Simulation summary

the reaction H2* → 2 H* on Mo(110) precovered with 5.3 Cl per nm², 1.12 nm² cell; optB88-vdW//rev-vdW-DF2 (remark: not checked against measurements); reaction energy at infinite separation of the adsorbed species: -0.95 eV